Simulation summary

Crystal, Space group, Case, Method, Remark, Result
cubic AlSb, -, "boron substitutional on aluminum, chemical potentials referenced to the elemental phases", HSE06, not checked against measurements, formation energy with Fermi level in mid gap 2.16 eV; most stable charge with Fermi level in mid gap 0.00 e; formation energy with Fermi level at valence band top (charge 0) 2.16 eV
vitreous Ga2O3, -, "one H2 molecule, most stable site in a single supercell, center 2.31 Å from the nearest unperturbed host atom, shortest guest–host distance d(H–O) = 2.18 Å", r2SCAN on r2SCAN+rVV10 geometries, "not checked against measurements; a learned potential made the glass; for the intact gas, which may also react with the glass; a lower site may be missing", "solution energy (from the free gas, negative if bound) 0.39 eV"
"H-covered Si(001)-2×1, with its top three layers of Ge", -, "reaction H* + H* → H2(g) (recombinative desorption) at the two atoms of one dimer (Ge-H and Ge-H), surface supercell of 2.36 nm²", HSE06-D3(BJ)//r2SCAN+rVV10, not checked against measurements; other bonds change too; the surface rearranged as it relaxed, "reaction energy (to the separated products) 1.41 eV; reaction energy (to the adsorbed products, before desorption) 1.31 eV; desorption energy of the gaseous product 0.10 eV"
free-standing (001) slab of tetragonal (P42/nmc) HfO2 with 2 cation layers, -, "lattice allowed to relax in the film plane, symmetry kept fixed, areas evaluated as cut, nothing adsorbed, axes of the 3.6 × 3.6 × 5.2 Å cell", r2SCAN+rVV10, this method missed its lab check; keeps its phase only while its symmetry is held, "change from the bulk in the spacing between cation layers 1 and 2 (counted from the surface, mean of both faces) -7.4 %"
MoO2Cl2 on Si-terminated Mo3Si(110), -, -, r2SCAN+rVV10//rev-vdW-DF2, the same calculation in rev-vdW-DF2 missed its lab check, "adsorption energy (negative if bound) -3.19 eV; formation energy (against Mo(s), HCl(g), H2O(g) and H2(g)) -3.51 eV"
gas-phase dissociative ionization e⁻ + AsH2(OtBu) → AsH(OtBu)⁺ + H + 2 e⁻, -, -, ωB97M-V//ωB97X-D3(BJ), not checked against measurements, thermochemical threshold energy at 0 K 10.38 eV
4H-SiC, -, "oxygen substitutional on carbon, 4H polytype, charge state +2, C_3v symmetry", PBEsol at r2SCAN's lattice, -, mean distance from O to 4 Si neighbours (for the defect's O) 2.002 Å
amorphous-phase InGaZnO4, -, "In atom (bonded to 5 O at 2.07 to 2.18 Å), undefected host, quenched structure no. 2", r2SCAN with semicore states, "such values missed their lab check, which had only other elements; a learned potential made the glass", quadrupole coupling C_Q of ¹¹⁵In -175 MHz
wurtzite AlN, -, "molybdenum substitutional on aluminum, chemical potentials referenced to the elemental phases", HSE06, a hybrid suits this metal reservoir poorly; not checked against measurements, formation energy with Fermi level at valence band top (charge -1) 9.82 eV; formation energy with Fermi level at valence band top (charge -2) 14.88 eV
a free-standing (100) film of 6 cation layers cut from antipolar orthorhombic (Pbca) Hf0.5Zr0.5O2, -, "indexed on a 10.0 × 5.2 × 5.1 Å cell, Hf and Zr in alternate planes, with 3 H2O taken up on each face per 27 Å² cell", one-shot HSE06 on r2SCAN+rVV10 orbitals and geometries, not checked against measurements; some molecules are loosely bound and turn easily; sensitive to the arrangement of H; the k-mesh can miss a band edge, ionisation energy (face with the higher vacuum level) 8.65 eV; ionisation energy (face with the lower vacuum level) 7.26 eV; electron affinity (face with the higher vacuum level) 2.80 eV; electron affinity (face with the lower vacuum level) 1.42 eV; computed band gap (counting any surface states) 5.85 eV
gaseous Rh(OAc), -, name: (acetato)rhodium, r2SCAN-D4//ωB97X-D3(BJ), not checked against measurements, vertical ionization energy 8.19 eV; adiabatic ionization energy 7.71 eV; vertical electron affinity 0.99 eV
"zinc-blende-type AlN alloyed with Zn and Mo at cation fractions of 6.25% and 2.08%, respectively", -, "fully relaxed, single Al44Zn3MoN48 SQS", r2SCAN+rVV10, not checked against measurements, energy relative to the wurtzite phase 28.7 meV per formula unit
"methylated a-SiO2 representing SiOCH, with surface densities of 2.8 nm⁻² for Si-CH3 and 1.4 nm⁻² for OH", -, "inhibitor layer of acetic acid (bound by AcOH + OH* → C2H3O2* + H2O), supercell area of 1.45 nm²", optB88-vdW//r2SCAN+rVV10, r2SCAN+rVV10 missed its lab check on layers' densities and losses; another form might fill its gaps; one patch of a glass that a learned potential made; the slab may have a lower form, reaction energy per added molecule (from 0 to 0.7 per nm²) -0.03 eV; reaction energy per added molecule (from 0.7 to 1.4 per nm²) 0.71 eV
gaseous Mo(CO)3(PH3)⁻, -, "doublet, anion of: tricarbonyl(phosphine)molybdenum", ωB97X-D3(BJ), -, shortest Mo-C distance (center to ligand) 1.906 Å; longest Mo-C distance (center to ligand) 1.990 Å; Mo-P distance 2.410 Å; smallest C-Mo-C angle 84 degrees; largest C-Mo-C angle 92 degrees; smallest C-Mo-P angle 91 degrees
bare Mo(110) surface, -, "reaction H2O → OH* + H* (dissociative adsorption), surface supercell of 1.12 nm²", transition-state theory on r2SCAN+rVV10, this method missed its lab check on barriers, "log10 of the rate constant of crossing the barrier in s⁻¹ (from the adsorbed state, 100 °C) 9.6; log10 of the rate constant of crossing the barrier in s⁻¹ (from the adsorbed state, 200 °C) 10.1; log10 of the rate constant of crossing the barrier in s⁻¹ (from the adsorbed state, 300 °C) 10.5; log10 of the rate constant of crossing the barrier in s⁻¹ (from the adsorbed state, 400 °C) 10.7"
H⁺ fragment ion production via e⁻ + NH2OH → HONH + H⁺ + 2e⁻ in the gas phase, -, parent molecule: hydroxylamine, CCSD(T)//ωB97X-D3(BJ), -, thermochemical threshold energy at 0 K 17.18 eV
wurtzite Ga0.75Sc0.25N with Lu on 2.08% of the cation sites, -, "stress-free, one quasi-random Ga35Sc12LuN48 cell", r2SCAN+rVV10, not checked against measurements, lattice constant a 3.277 Å; lattice constant c 5.200 Å
gaseous WO3, -, name: tungsten trioxide, PBE0-D3(BJ)//ωB97X-D3(BJ), not checked against measurements, vertical ionization energy 11.25 eV; adiabatic ionization energy 10.94 eV; vertical electron affinity 3.29 eV; adiabatic electron affinity 3.45 eV; anion vertical detachment energy 3.92 eV
amorphous Ta2O5 with 4.7 OH per nm², -, "reaction [C2H3O2]* + MoCl5 → Cl* + [C2H3O2]MoCl4* at a full inhibitor layer of acetic acid (bound by AcOH + OH* → C2H3O2* + H2O; 3.9 per nm²), less one molecule per cell,, 1.27 nm² cell", optB88-vdW//r2SCAN+rVV10, not checked against measurements; a higher saddle may lie on the way; an unconfirmed saddle; one patch of a glass that a learned potential made; other bonds change too; the slab has a lower form, transition-state energy (relative to the separated reactants) -1.26 eV; activation barrier (from the adsorbed state) 0.46 eV
amorphous In-Zn oxide (In:Zn = 2:1), -, "O atom (neighbours Zn at 1.88 Å (which has 4 O), In at 2.07 Å (5 O), In at 2.13 Å (5 O); 2.49 Å from the defect) at interstitial H (charge -1; as H on metal; nearest metals Zn at 1.6 Å, In at 2.1 Å, In at 3.1 Å, In at 3.6 Å and Zn at 3.6 Å)", r2SCAN ΔSCF, "not checked against measurements; a learned potential made the glass; usually not the lowest form at this charge; without the cell's charged background, about 0.2 eV higher per unit of positive charge", core-level O 1s binding-energy shift (relative to its element's mean in the defect-free film) -0.36 eV
Ge, #227, "Ga_Ge at a Lomer edge dislocation, Burgers vector 1/2⟨110⟩, line along ⟨110⟩, glide plane (001), core structure: 5/7 ring, one defect per 16.1 Å of line", HSE06 on r2SCAN geometries, the same calculation in r2SCAN missed its lab check in Si; an electronic state is unsure; the crystal between the cell's cores is strongly sheared, "binding energy to the dislocation (positive if they attract, charge -1) 0.53 eV"
second intermediate in the aqueous cleavage of the Si-O bond of Si(OSiH3)2F-OSiH3 (a cluster model of SiO2) by water, -, "3 further explicit waters, in pure water, associative path; at this point: adduct", B3LYP-D4/C-PCM, -, Si-O distance (bond to the leaving group) 1.766 Å
amorphous In-Ga-Zn oxide (In:Ga:Zn = 4:1:1), -, "O atom (bonded to 2 In and 1 Zn; 2.96 Å from the defect) at an O vacancy (charge 0; the missing O was bonded to 3 In and 1 Zn; nearest metals In at 1.7 Å, In at 2.1 Å, Zn at 2.3 Å, In at 2.4 Å and Zn at 3.3 Å)", r²SCAN, not checked against measurements; a learned potential made the glass; it may ionize in a larger cell; with the core hole its sign may differ, initial-state O 1s binding-energy shift (relative to its element's mean in the defect-free film) 0.06 eV; initial-state O 1s binding-energy shift (relative to the same atom without the defect) 0.18 eV
perovskite SrTiO3 with 4 Sr replaced by Ca in a supercell of 8 formula units, -, "one quasi-random cell, (001) film clamped to the lattice of SrVO3, space group Pm, pseudocubic axes a ≤ b", LDA, "not checked against measurements; the perovskite cell's tilts and polarity may come from its cation order; for one orientation of the dopants; the cell is polar, so this may be a frozen ferroelectric's response; omits the quantum motion that keeps real SrTiO3 non-polar; includes local shifts around the defects", ionic polarization from formal charges 16.4 μC/cm²
diamond cubic Si, -, "interstitial tantalum atom, spin magnetic moments of 3 and 2 μB in charge states +2 and +1, respectively", DD-r2SCAN, the spin is unsure; such values missed their lab check, vertical emission energy if radiative (electron capture at charge +2) 0.83 eV; vertical photoionization energy (electron release from charge +1) 0.98 eV; vertical emission energy if radiative (hole capture at charge +1) 0.17 eV; vertical photoionization energy (hole release from charge +2) 0.32 eV
amorphous oxide of In and Zn in the atomic ratio 1:2, -, "Zn atom (bonded to 4 O; 3.41 Å from the defect) at an O vacancy holding two H (charge 0; as two H on metals; the missing O was bonded to 2 In and 2 Zn; nearest metals Zn at 1.9 Å, In at 2.1 Å, In at 2.2 Å, Zn at 3.0 Å and Zn at 3.3 Å)", r²SCAN, such values missed their lab check; a learned potential made the glass, quadrupole coupling C_Q of ⁶⁷Zn 27.2 MHz; field-gradient asymmetry η 0.66
amorphous In-Ga oxide (In:Ga = 1:2), -, "In atom (neighbours O at 2.07, 2.11, 2.12 and 2.35 Å; nearest metal Ga at 3.20 Å; 2.1 Å from the defect) at an O vacancy (charge +1; the missing O was bonded to 2 In and 1 Ga; nearest metals Ga at 1.9 Å, In at 2.1 Å, In at 2.7 Å, Ga at 3.5 Å and Ga at 3.5 Å)", LAK on r2SCAN geometries, a learned potential made the glass; this form is never the stable one in HSE06, net s spin on the atom (in its PAW sphere) 0.051 electrons; net p spin on the atom (in its PAW sphere) 0.059 electrons; net d spin on the atom (in its PAW sphere) 0.006 electrons
the third transition state in the aqueous cleavage of the Si-N bond of Si(NH2)3-NHSiH3 (a cluster model of silicon nitride) by H3PO4, -, "3 further explicit waters, etchant at 1 mol/L, associative path; at this point: 2 H transfers", B3LYP-D4/C-PCM, -, Si-N distance (bond to the leaving group) 1.818 Å; magnitude of the imaginary frequency 1009 cm-1
tetragonal (P42/nmc) ZrO2 with Cr on 18.8% of the cation sites and compensating vacancies on 4.69% of the O sites, -, "stress-free, one quasi-random Zr26Cr6O61 cell", r2SCAN+rVV10, "the tetragonal cell is distorted, and is tetragonal only on average", mean Born effective charge of Cr 3.29 e; mean Born effective charge of Zr 5.36 e; mean Born effective charge of O -2.61 e
stack of two α-In2Se3-type In2S3 quintuple layers in the AcBbA BcCaB configuration with their tetrahedrally coordinated sides toward the van der Waals gap, -, "anions in capital letters, lowest plane first, electric field D/ε0 applied along the stacking axis, positive bottom to top, atoms not allowed to move", HSE06 on r2SCAN+rVV10 geometries, not checked against measurements, out-of-plane electronic polarizability per area over ε0 (slope of the potential step against the field) 15.21 Å
amorphous oxide of In and Ga in the atomic ratio 3:1, -, "O atom (bonded to 1 In and 2 Ga at 1.83 to 2.27 Å), undefected host, quenched structure no. 3", LAK on r2SCAN geometries, such values missed their lab check; a learned potential made the glass, quadrupole coupling C_Q of ¹⁷O 3.72 MHz
isolated neutral Cd–Sn diatomic system, -, "lowest electronic state found, relative to the separated-atom limit", scalar-relativistic MP2, not checked against measurements, interaction energy (0.9 Å apart) 426.2 eV; interaction energy (1 Å apart) 277.2 eV; interaction energy (1.1 Å apart) 181.5 eV; interaction energy (1.2 Å apart) 117.0 eV; interaction energy (1.3 Å apart) 75.12 eV; interaction energy (1.4 Å apart) 48.37 eV